Calculated properties

| crystal | space group | method | result |
|---|---|---|---|
| Zr2Fe3Sn | P63/mmc | DFT (r2SCAN) | partial DOS of Zr 4d states at EF per eV and Zr atom 0.54; partial DOS of Fe 3d states at EF per eV and Fe atom 0.46; partial DOS of Sn 5s states at EF per eV and Sn atom 0.018; partial DOS of Sn 5p states at EF per eV and Sn atom 0.16 |
| La2SnBi | Cmcm | r2SCAN+rVV10 | partial DOS of La 5d states at EF per eV and La atom 0.67; partial DOS of La 4f states at EF per eV and La atom 0.044; partial DOS of Sn 5s states at EF per eV and Sn atom 0.004; partial DOS of Sn 5p states at EF per eV and Sn atom 0.43; partial DOS of Bi 6s states at EF per eV and Bi atom 0.001; partial DOS of Bi 6p states at EF per eV and Bi atom 0.067 |
| YAg2Si2 | I4/mmm | DFT (r2SCAN) | partial DOS of Y 4d states at EF per eV and Y atom 0.38; partial DOS of Ag 4d states at EF per eV and Ag atom 0.042; partial DOS of Si 3p states at EF per eV and Si atom 0.19 |
| Ba2Ga2Al3 | C2/m | DFT (r2SCAN) | partial DOS of Ba 5d states at EF per eV and Ba atom 0.46; partial DOS of Ga 4s states at EF per eV and Ga atom 0.023; partial DOS of Ga 4p states at EF per eV and Ga atom 0.38; partial DOS of Al 3p states at EF per eV and Al atom 0.29 |
| RuRh2Zn | P4/mmm | DFT (r2SCAN) | partial DOS of Ru 4d states at EF per eV and Ru atom 0.99; partial DOS of Rh 4d states at EF per eV and Rh atom 0.52; partial DOS of Zn 3d states at EF per eV and Zn atom 0.013 |
| Na2NiIO6 | C2/m | DFT (r2SCAN) | partial DOS of Ni 3d states at EF per eV and Ni atom 1.30; partial DOS of I 5p states at EF per eV and I atom 0.003; partial DOS of O 2p states at EF per eV and O atom 0.58 |
| LiLaSb2 | P4/nmm | r2SCAN+rVV10 | partial DOS of La 5d states at EF per eV and La atom 0.14; partial DOS of La 4f states at EF per eV and La atom 0.047; partial DOS of Sb 5s states at EF per eV and Sb atom 0.019; partial DOS of Sb 5p states at EF per eV and Sb atom 0.27 |
| La3Co2In7 | Cmmm | DFT (r2SCAN) | partial DOS of La 5d states at EF per eV and La atom 0.50; partial DOS of La 4f states at EF per eV and La atom 0.059; partial DOS of Co 3d states at EF per eV and Co atom 0.76; partial DOS of In 5s states at EF per eV and In atom 0.022; partial DOS of In 5p states at EF per eV and In atom 0.26 |
| ScMnPdPt | F-43m | DFT (r2SCAN) | partial DOS of Sc 3d states at EF per eV and Sc atom 0.56; partial DOS of Mn 3d states at EF per eV and Mn atom 0.21; partial DOS of Pd 4d states at EF per eV and Pd atom 0.21; partial DOS of Pt 5d states at EF per eV and Pt atom 0.24 |
| Hf4ZnC2Sb | P-6m2 | DFT (r2SCAN) | partial DOS of Hf 5d states at EF per eV and Hf atom 0.58; partial DOS of Zn 3d states at EF per eV and Zn atom 0.018; partial DOS of C 2p states at EF per eV and C atom 0.11; partial DOS of Sb 5s states at EF per eV and Sb atom 0.036; partial DOS of Sb 5p states at EF per eV and Sb atom 0.62 |
| Y2Fe6Ge3 | P-62m | DFT (r2SCAN) | partial DOS of Y 4d states at EF per eV and Y atom 0.55; partial DOS of Fe 3d states at EF per eV and Fe atom 0.59; partial DOS of Ge 4s states at EF per eV and Ge atom 0.014; partial DOS of Ge 4p states at EF per eV and Ge atom 0.29 |
| La4PtIn | F-43m | DFT (r2SCAN) | partial DOS of La 5d states at EF per eV and La atom 0.99; partial DOS of La 4f states at EF per eV and La atom 0.11; partial DOS of Pt 5d states at EF per eV and Pt atom 0.14; partial DOS of In 5s states at EF per eV and In atom 0.033; partial DOS of In 5p states at EF per eV and In atom 0.51 |